Computed values

| crystal | space group | method | calculated bandgap energy [eV] |
|---|---|---|---|
| Cd4TeS3 | P-43m | HSE06 | 1.6 |
| Hf3Pd2In3 | P-62m | r2SCAN | 0.0 |
| Ba6SbP3 | I-42d | HSE06 | 0.5 |
| CaO3 | Aea2, #41 | HSE06 | 4.7 |
| Cd2AsBr | I-42d, #122 | HSE06 | 1.4 |
| Ti5Nb2 | C2/c | r2SCAN | 0.0 |